crystal & space group & case & theory & remark & result \\
\hline
Sr2PdTeO6 & C2/m & - & TASK & - & effective mass of electrons 2.43 m₀ \\
trigonal HfCrSi2C4 & P3m1 & - & MACE-MPA-0 (machine-learned potential) & doubtful: the cell is unstable against strain in DFT & compression modulus 158 GPa \\
monoclinic Na2Sc2SeTe3 & C2 & - & DD-RSH-CAM & - & calculated minimum vertical band gap 3.563 eV \\
cubic intermetallic BaLaAuGa & F-43m & - & DFT-r2SCAN & - & heat of formation -0.56 eV per atom \\
V2MoRu & Fm-3m & - & rSCAN & doubtful & average v_F 2.855 10⁵ m/s \\
tetragonal intermetallic Mg2GaSn & I4/mmm & - & DFT-PBEsol & - & elastic Debye temperature θ_D 212.0 K \\
orthorhombic CdZn3Se3Te & Pmm2 & +2.4% uniaxial strain along [010] & HISS+SOC & - & calculated minimum vertical band gap 1.946 eV; ΔE vs. the undeformed cell 3.171 meV per atom; uniaxial stress (+ tensile, − compressive) 1.648 GPa \\
tetragonal AgCuHgSnSe4 & I-4 & - & DFT-PBEsol & without LO-TO splitting & highest-frequency Γ mode without LO–TO splitting 220 cm-1 \\
ZnTaPt2 & Pmm2 & - & HISS+SOC & - & calculated bandgap energy 0.00 eV \\
InGaN2 & P-4m2 & at 10 GPa & DFT-r2SCAN & - & average volume per atom 12.7 Å³/atom \\
cubic intermetallic MnAu2Ga & Fm-3m & - & DFT-HSE06 & - & calculated bandgap energy 0.00 eV \\
Hf4AlPC2 & P-6m2 & on the lattice of Hf4InPC2 & DFT-r2SCAN & - & lowest zone-center optical phonon frequency (negative if imaginary) 65.72 cm-1 \\
trigonal CdHgZn4S6 (cadmium mercury zinc sulfide) & P3m1 & - & PET-OMat-S (machine-learned potential) & - & lowest zone-center optical phonon frequency (negative if imaginary) 25.58 cm-1 \\
tetragonal CsKNa2S2 (cesium potassium sodium sulfide) & P4mm & - & DFT-r2SCAN & - & lattice thermal conductivity (κ_xx + κ_yy + κ_zz)/3 at 300 K 0.853 W m⁻¹ K⁻¹; κ_L perpendicular to c at 300 K 1.076 W m⁻¹ K⁻¹; phonon thermal conductivity along the c-axis at 300 K 0.409 W m⁻¹ K⁻¹; mean κ_lat of the monoisotopic crystal at T = 300 K 0.854 W m⁻¹ K⁻¹ \\
hexagonal In5C3N & P63mc & - & WC & doubtful: it includes the strain energy of another functional's geometry & heat of formation 0.77 eV per atom \\
SrCuO6I & P312 & +1.5% uniaxial strain along [1-100], other dimensions held & DFT-HSE06 & - & lowest zone-center optical phonon frequency (negative if imaginary) 117.3 cm-1 \\
3R-niobium(IV) selenide & - & - & GFN1-xTB (tight binding) & doubtful: it relaxed to a cell whose proportions differ from the given one's by over 8% & lowest zone-center optical phonon frequency (negative if imaginary) 94.60 cm-1 \\
Nb2Cu & I4/mcm & - & DFT-r2SCAN & - & density of states within about 0.2 eV of the Fermi energy 0.818 states/eV per atom \\
CaPb2SnTe4 & P4/mmm & - & DFT-r2SCAN & - & heat of formation -0.79 eV per atom \\
tetragonal tungsten tetrachloride oxide & I4 & +0.5% biaxial strain in the (001) plane & DFT-HSE06 & - & calculated minimum vertical band gap 2.650 eV \\
CaFeOS & P21 & -1.2% biaxial strain in the (100) plane & HISS & - & largest local magnetic moment (spin contribution) 3.354 Bohr magnetons; ΔE vs. the undeformed cell 2.390 meV per atom; average in-plane stress (tensile positive) -1.792 GPa \\
rhombohedral KB2TaO6 & R-3 & - & TASK & doubtful & orientationally averaged effective hole mass (harmonic average) 4.047 m₀ \\
K2RbPS4 & I-42m & - & SOGGA & - & calculated minimum vertical band gap 2.610 eV \\
tetragonal intermetallic BaCuZn3 & I4mm & - & vdW-DF & - & density of states within about 0.2 eV of the Fermi energy 0.581 states/eV per atom \\